GGA-PBE gives MgZn3Se4 (space group P3m1, No. 156) (biaxially strained by +1.5% in the (0001) plane) a calculated band-gap energy of 1.27 eV.